Computed values

[RPBE//r2SCAN+rVV10] (100)-oriented silicon (2×1 surface, 1 NH2 + 1 H on each dimer, all NH2 on one side of the dimer row), etch step (*Si)2(*SiH)Si(NH2) + H2O(g) → (*Si)2(*SiH)Si(OH) + NH3(g) (H2O replacing NH2), cell area 1.18 nm² (remark: not checked against measurements): pre-reaction adsorption energy (negative = favorable) = -0.19 eV, E(separated products) − E(separated reactants) = -0.45 eV, reaction energy from separated reactants to adsorbed products = -0.12 eV, E_des of the gaseous product = -0.33 eV
[rev-vdW-DF2] dissociation of adsorbed SiH3F into SiH2F* and H* on Si-terminated t-MoSi2(112) (tetragonal) (remark: not checked against measurements): reaction energy with each species adsorbed separately = -1.02 eV
[RPBE//r2SCAN+rVV10] Cl-adsorbed GaAs(110) (θ = 17.7 Cl/nm², initially adsorbate-free surface), reaction HCl(g) → Cl(surface) + 1/2 H2(g), 1.35 nm² supercell (remark: r2SCAN+rVV10 missed its lab check on metals; a rebuilt layer, which a real surface needn't reach): mean differential reaction energy over the range from zero to this coverage = -0.19 eV
[DFT (PBEsol)] β-Si3N4(0001) with 6.0 NH2 and 6.0 NH per nm², band of the N-H stretch of weakly hydrogen-bonded NH bonded to two Si (one mode per cell) at the reacting site before the step N-H* + Hf(NMe2)4 → N-Hf(NMe2)3* + HNMe2, 1.5 nm² cell: average interatomic distance in the bonds that stretch = 1.040 Å
[r2SCAN+rVV10] wurtzite-structure Al0.67Sc0.33N with 8.33% of its cation sites occupied by Ga, fully relaxed, single Al28Sc16Ga4N48 SQS: ECN of N = 3.8, average bond length lav of N = 1.951 Å
[HSE06-D3(BJ)//r2SCAN+rVV10] methyl-functionalized amorphous SiO2 (model of SiOCH) with 2.8 Si-CH3/nm² and 1.4 OH/nm², reaction O-H* + CoCp2 → O-Co(C5H5)* + CpH (CoCp2 = bis(cyclopentadienyl)cobalt), surface cell area 1.45 nm² (remark: not checked against measurements; its electronic state is in doubt; one patch of a glass that a learned potential made; the slab may have a lower form): ΔE, separated reactants → separated products = 0.22 eV, ΔE_des (gaseous product) = 0.57 eV
[r2SCAN meta-GGA] polar Pca2₁ ZrO2 containing Ca on 3.12% of cation sites together with compensating O-site vacancies on 1.56% of O sites, single-domain (001) epitaxial film at -1% in-plane biaxial strain, single Zr31CaO63 SQS, 1 ∥ long axis, 3 ∥ polarization defined relative to the fluorite phase (remark: not checked against measurements): out-of-plane d33,f of a substrate-clamped film = -2.46 pm/V
[HSE06 hybrid DFT] tetragonal polymorph of ZrO2 (P42/nmc) with 12.5% of its cation sites taken by La and 12.5% by Ta, fully relaxed, single Zr24La4Ta4O64 SQS (remark: not checked against measurements; the tetragonal cell is distorted, and is tetragonal only on average): calculated VBM–CBM gap (counting any defect levels) = 5.3 eV
[HSE06 at r2SCAN's lattice] sphalerite zinc selenide, H interstitial, +1 charge state, C_3v configuration: length of the H–Se bond at the defect center in a supercell of 64 lattice sites with single-k-point sampling = 1.465 Å
[optB88-vdW//rev-vdW-DF2] adsorbed SiCl on the (211) surface of rhodium, supercell area of 1.07 nm² (remark: the surface itself rearranges; a forced packing, past saturation): mean energy of formation per adspecies at a surface density of 12.2 nm⁻², relative to SiH4(g), HCl(g) and H2(g) = -2.14 eV
[CCSD(T)//ωB97X-D3(BJ)] electron-impact ion-pair formation from gas-phase IrOI2 giving IrI2⁺ and O⁻ (remark: not checked against measurements; some of this molecule's thresholds have a large triples correction; a ground state's spin is unsure): thermochemical threshold at 0 K = 12.00 eV
[ωB97M-V/SMD//B3LYP-D4] the aqueous cleavage of the Si-C bond of Si(CH3)3-CH3 (a cluster model of a low-k organosilicate) by OH⁻, 3 further explicit waters, etchant at 1 mol/L, direct path with no adduct (remark: this method missed its lab check): ΔEel(separated reactants → reactant complex) = -22.2 kJ/mol, electronic energy of the transition state relative to the separated reactants (Si-O forms, Si-C breaks and 2 H transfers) = 105.1 kJ/mol, electronic energy of the exit-channel complex relative to the separated-reactant asymptote = -130.2 kJ/mol
[PBEsol with spin–orbit coupling + Landauer transport] Σ57 (871)[-111] symmetric tilt grain boundary in bcc Ta (remark: the same calculation in r2SCAN missed its lab check): ASR (area-specific resistance) = 0.437 fΩ m², mean probability of electron backscattering at the interface = 43.4 %, ballistic Landauer conductance per unit area = 0.9918 ×10¹⁵ S/m²
[CCSD(T)//ωB97X-D3(BJ)] gas-phase dissociative ionization e⁻ + c-Si6H12 → H11Si6 (SMILES [SiH]1[SiH2][SiH2][SiH2][SiH2][SiH2]1) + H⁺ + 2 e⁻, parent molecule: cyclohexasilane (remark: not checked against measurements): thermochemical threshold at 0 K = 17.21 eV
[RPBE] a Si dangling bond (backed by two N and one O) near the interface of Si2N2O on Si(001), 3.4 Å into the amorphous Si2N2O from interface 2, total charge 0, reaction: Si• + H2 → Si-H + H (remark: one path at one site in one model; the released atom ends up bonded, not free; not checked against measurements): Ea (forward) = 0.91 eV
[r2SCAN meta-GGA] In at the Cu/TiN coincidence phase boundary with (111) planes facing each other and Ti-terminated TiN, most open Cu site substituted (one solute per 0.66 nm²), 4:3 commensurate cells, misorientation 30°, TiN strains -2.4% and -2.4% (remark: not checked against measurements; an idealized interface, with no sites tried inside the TiN): dopant or impurity segregation energy, bulk Cu substitutional site as zero (negative if trapped) = -0.11 eV
[r2SCAN on HSE06 geometries] α-Al2O3 [R-3c], interstitial C, charge +3, spin 1/2, about C1 symmetry, nucleus: O with 1 C at 1.38 Å and 3 Al at 1.98 to 2.17 Å, 1.38 Å from the atom with the most spin (remark: a lower, rearranged state exists; in a test radical the isotropic part was over 25% off the all-electron value): ¹⁷O A_iso = -27.0 MHz, electron–nuclear dipolar coupling constant T for ¹⁷O (A∥ = A_iso + 2T) = -12.4 MHz
[ωB97M-V/SMD//B3LYP-D4 with no outer waters and a literature proton hydration energy] the aqueous equilibrium [Ce(SO4)2(H2O)5] ⇌ [Ce(SO4)2(OH)(H2O)3]⁻ + H2O + H⁺, ligand, in any protonation state: sulfate (remark: this method missed its lab check; the method's mean absolute error on like measurements is 4.1 log units): pK_a at 25 °C = -2.8, standard reaction Gibbs energy at 25 °C = -16.2 kJ/mol
[PBE0-D3(BJ)//ωB97X-D3(BJ)] gas-phase ligand exchange between PtCl2(CO)2 and AlI3 to form PtClI(CO)2 and AlClI2 (remark: not checked against measurements; the saddle lies below the separated products): enthalpy of activation at 298 K (singlet pathway, from separated reactants) = -70.5 kJ/mol
[HISS] an O vacancy holding two H in amorphous In-Ga-Zn oxide (In:Ga:Zn = 1:4:1) (remark: a learned potential made the glass; not checked against measurements): standard deviation of the per-H reaction energy for H uptake by the vacancy from H2 gas across sites, charge state 0 when empty, 0 when filled, EF at the conduction band minimum = 0.27 eV, standard deviation of the per-H reaction energy for H uptake by the vacancy from H2 gas across sites, charge state +2 when empty, 0 when filled, EF at the conduction band minimum = 0.24 eV
[harmonic transition-state theory on RPBE//rev-vdW-DF2] the reaction Rh(CH3CH(CH2)CH3)F2* → RhF2* + CH3CH(CH2)CH3* on Al/Rh-terminated RhAl(110) (remark: no saddle, as the path falls straight to the products): base-10 logarithm of the forward reaction rate constant in s⁻¹ at 200 °C = -1.5, base-10 logarithm of the forward reaction rate constant in s⁻¹ at 300 °C = 0.9, base-10 logarithm of the forward reaction rate constant in s⁻¹ at 400 °C = 2.6, lg(k_rev/s⁻¹) at 300 °C, site-normalised, unit coverages = 4.8
[ωB97M-V//r2SCAN+rVV10] gaseous InF2Br (remark: only r2SCAN+rVV10 has a lab check's verdict): ΔE_dim per dimer, negative when the dimer is bound = -2.09 eV
[r2SCAN with HSE06 band edges] wurtzite aluminum nitride [P63mc, No. 186], O substitutional on N (remark: a charge may not be stable; a further charge may be stable; this method missed its lab check): most positive thermodynamically stable charge state = 1 e, q_min (lowest stable charge state) = -1 e
[RPBE on rescaled rev-vdW-DF2 geometries] subsurface interstitial H under the Co/Si-terminated CoSi(100) surface, 1.3 H atoms/nm², most stable site up to 2.15 Å deep (remark: the same calculation in rev-vdW-DF2 missed its lab check on pure metals; the clean slab may be magnetic): E_abs(H) vs. ½ H2(g) (exothermic if < 0) = 0.75 eV